formula; symmetry; system; method; remark; result; measured
alpha-silver orthovanadate; -; biaxial ε∥ = -2.25%, (001) plane; GGA-PBEsol; -; "hole effective mass (harmonic mean over directions) 1.085 m_0; total energy per atom referenced to zero strain 2.489 meV atom⁻¹; direction-averaged in-plane stress σip (positive for tension) -1.300 GPa"; -
Cu2AlGaO4; Imm2; biaxial ε∥ = +1%, (001) plane; r2SCAN+D4; doubtful; hole effective mass (harmonic mean over directions) 6.913 m_0; -
LuCuO2; R-3m; at 1.5 GPa; r²SCAN; doubtful; hole effective mass (harmonic mean over directions) 2.106 m_0; -
15R-zinc monosulfide; -; -; GGA-PBE; -; hole effective mass (harmonic mean over directions) 0.389 m_0; ZnS (phase not stated): hole mass = 0.59 m_e
demicheleite-(Cl) (bismuth thiochloride); -; biaxial ε∥ = +0.5%, (001) plane; r2SCAN+D3(BJ); -; "hole effective mass (harmonic mean over directions) 0.758 m_0; total energy per atom referenced to zero strain 0.123 meV atom⁻¹; direction-averaged in-plane stress σip (positive for tension) 0.188 GPa"; -
GaAlP2; P3m1; +1.5% strain along [11-20], no Poisson relaxation; optB88-vdW; -; hole effective mass (harmonic mean over directions) 0.301 m_0; -
diantimony trisulfide; -; nanosheet; LDA; doubtful: the k-points may have missed a band edge, or a crossing of bands; hole effective mass (harmonic mean over directions) 1.931 m_0; -
lithium metaniobate; R-3; lattice fixed to that of LiAsO3; GGA-PBE; -; hole effective mass (harmonic mean over directions) 2.080 m_0; -
Hf3ZrO8; Amm2; -; GGA-PBE; doubtful; hole effective mass (harmonic mean over directions) 1.259 m_0; -
Ga2B3N3P2; Cm; under 15 GPa pressure; GGA-PBEsol; -; hole effective mass (harmonic mean over directions) 0.372 m_0; -
HfZr2O6; P-3m1; under 4 GPa pressure; GGA-PBEsol; -; hole effective mass (harmonic mean over directions) 0.700 m_0; -
BeMg3Hg3S7; R3m; biaxial ε∥ = +1.5%, (0001) plane; LDA; -; "hole effective mass (harmonic mean over directions) 0.295 m_0; total energy per atom referenced to zero strain 2.730 meV atom⁻¹; direction-averaged in-plane stress σip (positive for tension) 1.368 GPa"; -
Ga3AlN4; P3m1; biaxial ε∥ = +1%, (0001) plane; GGA-PBE; -; "hole effective mass (harmonic mean over directions) 0.440 m_0; total energy per atom referenced to zero strain 2.667 meV atom⁻¹; direction-averaged in-plane stress σip (positive for tension) 3.980 GPa"; -
Y7GaN8; P-6m2; -; GGA-PBEsol; -; hole effective mass (harmonic mean over directions) 0.318 m_0; -
Cs5RbBr6; P2/m; uniaxial strain ε = -1.6% along [100]; GGA-PBE; doubtful; hole effective mass (harmonic mean over directions) 1.398 m_0; -
PbCdSe2; R3m; -; GGA-PBE; -; hole effective mass (harmonic mean over directions) 0.742 m_0; -